Calculations on ordered Hf<sub>2</sub>BeGe<sub>0.5</sub>Si<sub>0.5</sub>Te (Imm2) with r2SCAN+rVV10 yield a bulk modulus of 67 GPa.